Calculated properties

Nb2TaAl (P4/mmm) was studied in PET-OMat-S (machine-learned potential), where its formation energy equals -0.17 eV/atom. Within r2SCAN+rVV10, CoNiSb<sub>2</sub>Zr<sub>2</sub> (P-4m2) is found to have a formation energy of -0.74 eV/atom. MoPt<sub>2</sub>Se<sub>3</sub>Te<sub>3</sub> (P3m1) was studied in mBEEF (remark: doubtful: it includes the strain energy of another functional's geometry), where its formation energy equals -0.27 eV/atom. N<sub>2</sub>Sc<sub>3</sub>Sn<sub>2</sub>Ti (P3m1) was studied in r²SCAN, where its formation energy equals -1.35 eV/atom. Li2ThAs2 (P-3m1) was studied in r2SCAN+SOC, where its formation energy equals -1.22 eV/atom. Within BEEF-vdW, Mn4CuC2As (P-6m2) is found to have a formation energy of -0.01 eV/atom. Within r²SCAN, HfZr<sub>2</sub>NbO<sub>8</sub> (I4/mmm, no. 139) is found to have a formation energy of -3.46 eV/atom. Within RPA@r2SCAN, C<sub>2</sub>N<sub>2</sub>Nb<sub>3</sub>V (P3m1) is found to have a formation energy of -0.68 eV/atom. Within OFR2, C<sub>5</sub>Hf<sub>4</sub>Nb (I4/m) (remark: doubtful: it includes the strain energy of another functional's geometry) is found to have a formation energy of -1.08 eV/atom. GePtZn<sub>2</sub> (P6<sub>3</sub>/mmc) was studied in MACE-MPA-0 (machine-learned potential), where its formation energy equals -0.29 eV/atom. Within PET-OMat-S (machine-learned potential), MgAg2SiTe3S (P1) is found to have a formation energy of -0.36 eV/atom. Within rev-vdW-DF2, Hf4Mo (C2/m) (remark: doubtful: it includes the strain energy of another functional's geometry) is found to have a formation energy of 0.03 eV/atom.